| crystal | symmetry | functional | net magnetic moment μ [μB/atom] |
|---|---|---|---|
| orthorhombic Cu2ZnSiSe4 | - | r²SCAN+rVV10 | 0.00 |
| Zr6ON2 | P42/mnm | r²SCAN | 0.00 |
| MgSnAsP | I212121 | HSEsol | 0.00 |
| MnCoGa | P-3m1 | r²SCAN | 0.00 |
| Rb2Ir3O8 | C2/m | r²SCAN | 0.00 |
| BaIrAs | P213 | r²SCAN+rVV10 | 0.00 |
| MgTi16Fe15 | Fm-3m | r²SCAN | 0.00 |
| monoclinic AlNbO4 | C2/m | HSE06 | 0.00 |